We ran r2SCAN + T-matrix and Boltzmann transport on a vacancy on O's site in ZnInGaO4 (R3m) (ordered model, (3 Ga + 1 Zn)-coordinated O site, neutral, 1e20 defects/cm³) (remark: this method missed its lab check; the real, disordered material conducts heat much less well; a lower structure may have been missed; this charge state may not be the stable one) and found that its phonon thermal conductivity normal to the c-axis at 300 K is 22.7 W/m·K and its c-axis lattice thermal conductivity κ_L at 300 K is 18.2 W/m·K.
When interstitial Si in 2H-WSe2 (P63/mmc) (with the pure elements as reservoirs) is calculated with r2SCAN+rVV10 with HSE06 band edges (remark: a lower state may be missing; not checked against measurements), the formation energy ΔE_f with the Fermi level at the center of the bandgap is 4.13 eV and the ground-state defect charge for E_F − E_V = E_g/2 is 2 e.
We ran RPBE + a wind-force scattering model on the hop of a single Ru impurity into an adjacent Ta vacancy in Ta (tantalum metal) (Im-3m) (migration path of 2.86 Å, initial-to-final site vector (0.5, 0.5, 0.5) in crystal coordinates) (remark: the same calculation in r2SCAN missed its lab check; its sign is often wrong in transition metals) and found that its electron-wind parameter K = ρZ_wind for I ∥ jump vector, counted negative when the wind drives the atom along the electron flow is 90 μΩ cm.
When Ni_i in m-hafnia (charge +1, spin 1/2, about Ci symmetry, nucleus: Hf with 7 O at 2.08 to 2.24 Å and 1 Ni at 2.48 Å, 2.48 Å from the atom with the most spin, mean of 2 alike) is calculated with HSE06 (remark: hardly checked against measurements for such a metal; the isotropic part lacks core polarization), the principal component of A(¹⁷⁷Hf) with the smallest absolute value is -8.01 MHz, the principal component of A(¹⁷⁷Hf) with the second-largest magnitude is -8.24 MHz and the ¹⁷⁷Hf principal hyperfine coupling constant (largest in magnitude) is -10.2 MHz.
We ran PBEsol ΔSCF on r2SCAN+rVV10 geometries on a surface Cu atom (bonded to 9 Cu, and to In of the adsorbate; level with the adsorbate-free surface's top heavy atom; one of 3 alike) beside reacted (3-dimethylaminopropyl)dimethylindium (split into C6H15InN (on Cu) and CH3 (on Cu)) on clean (111) surface of copper (1.14 nm⁻² coverage) (remark: its lab check passed, but had no case like this; other products may be lower) and found that its BE(Cu 2p3/2) relative to the Fermi edge with single-line experimental calibration is 932.72 eV and its Cu 2p3/2 binding energy shift relative to the substrate peak is -0.09 eV.
When 1,3-CHD* → cyclo[CH2CHCHCHCHCH]* + H* on the Ru(10-11) surface (chd: 1,3-cyclohexadiene) is calculated with rev-vdW-DF2 (remark: this method missed its lab check; the top lies below the separated reactants or products), the forward activation barrier from the adsorbed reactant is -0.03 eV and the E_TS − E(gas-phase reactant) is -2.76 eV.
We ran DLPNO-CCSD(T)/CBS//B3LYP-D4 plus ωB97M-V/SMD solvation with no outer waters on the aqueous-phase conversion of [Co(H2O)6]³⁺ to [CoF(H2O)5]²⁺ by coordination of F⁻ and loss of H2O (remark: the same calculation in ωB97M-V/SMD missed its lab check; the method's mean absolute error on like measurements is 9.5 log units) and found that its log K for binding at 25 °C is 25.4.
When Ru_i in rutile germania is calculated with G₀W₀@r2SCAN + r2SCAN relaxation energies (remark: a lower state may be missing; less sure for a partly filled d or f shell; an unsure finite-size correction; the host's gap may be too narrow; not converged with the cell's size; not checked against measurements), the (+3/+2) CTL above the VBM is 1.56 eV.
We ran PBEsol ΔSCF on r2SCAN geometries on interstitial O in bixbyite In2O3 (Ia-3) (charge 0, atom: In with 7 O at 2.16 to 2.24 Å, 2.2 Å from the defect) (remark: such values missed their lab check, which had only other elements) and found that its indium 3d core-electron binding energy minus its value at the same site in the defect-free lattice is -0.04 eV and its In 3d XPS chemical shift vs. the mean of all indium sites in the defect-free crystal is -0.03 eV.
When oxygen vacancy in amorphous indium–gallium–zinc oxide (In:Ga:Zn atomic ratio 3:1:1) (structure 6, 168 atoms per cell) is calculated with HSE06 (remark: a learned potential made the glass; not checked against measurements), the long-range diffusion barrier relative to the most stable site, q = +2 is 1.78 eV.
When perovskite-phase GdScO3 (orthorhombic Pnma film, (001) epitaxy, isotropic in-plane strain 0%, pseudocubic axes b ≥ a) is calculated with PBEsol (remark: the same calculation in PBEsol on the r2SCAN+rVV10 structure missed its lab check; functionals give different space groups), the clamped-ion permittivity ε_∞,a is 4.93, the ion-clamped dielectric constant along b is 4.66 and the high-frequency dielectric constant along c is 4.93.
When an In atom (neighbours O at 2.11, 2.13, 2.15, 2.18 and 2.19 Å; nearest metal In at 3.01 Å; 2.7 Å from the defect) at an O vacancy (charge +1; the missing O was bonded to 3 In; nearest metals In at 1.8 Å, In at 2.3 Å, In at 2.7 Å, In at 3.8 Å and In at 3.9 Å) in amorphous oxide with a metal composition of In:Ga:Zn = 4:1:1 is calculated with HSE06 on r2SCAN geometries (remark: a learned potential made the glass; it may ionize in a larger cell; this form is never the stable one in HSE06), the s contribution to the local spin moment in the PAW sphere is 0.007 electrons, the α minus β p-electron population in the atom's PAW sphere is 0.005 electrons and the spin-up minus spin-down d occupation in the atom's PAW sphere is 0.002 electrons.
We ran CCSD(T)//PBE0-D3(BJ) on the gas-phase reaction As(NHMe)3 → AsH(NHMe)2 + HN=CH2 (remark: not checked against measurements) and found that its ΔrH(298 K) is 109.7 kJ mol⁻¹.
We ran HSE06-D3(BJ)//r2SCAN+rVV10 on the reaction Si3H8(g) + H* → SiH3* + Si2H6(g) (exchange with a surface group; the molecule's Si atom gives one of its own H atoms to the leaving group, and takes the surface's) at a surface Si atom that is rebonded to a step on H-covered Si(001)-2×1 with rebonded SB steps (4.73 nm² cell) (remark: not checked against measurements; a lower path may exist) and found that its surface reaction barrier from the adsorbed reactant, E_act is 1.92 eV, its transition-state energy relative to the separated reactants is 1.26 eV, its reverse barrier from the adsorbed products is 2.03 eV and its overall reaction barrier, maximum energy rise from any state to a subsequent state, including product desorption is 1.92 eV.
We ran r2SCAN on Mn at the Σ11 (113)[1-10] symmetric tilt grain boundary in fcc Ir (one solute atom per 0.86 nm²) (remark: this method missed its lab check) and found that its segregation energy at the most stable site, relative to a substitutional site in bulk Ir (negative = favorable segregation) is -0.11 eV.
When the reaction Ru(PhEt)(Et-chd·H)* + H2 → Ru(Et-chd·H)(H2)* + PhEt (with further changes of bonds) on methylated amorphous SiO2 (a model of SiOCH), with 2.8 Si-CH3 and 1.4 OH per nm², carrying the product of O-H* + Ru(PhEt)(Et-chd) → O-Ru(PhEt)(Et-chd·H)* (slab cell with a surface area of 1.45 nm²) is calculated with ωB97M-V//r2SCAN+rVV10 (remark: not checked against measurements; a structure isn't fully relaxed; one patch of a glass that a learned potential made; other bonds change too; the slab may have a lower form), the ΔE, separated reactants → adsorbed products is -0.07 eV, the energy of the separated products relative to the separated reactants is 0.52 eV and the desorption energy E_des of the gas-phase product is 0.59 eV.